* La8Ge5Te (I-4): r2SCAN crystallographic density Dx 6.33 g/cc, E_hull (compound itself excluded from the hull) 20 meV per atom, cohesive energy 4.86 eV/atom, Fermi-level density of states 0.78 per eV per atom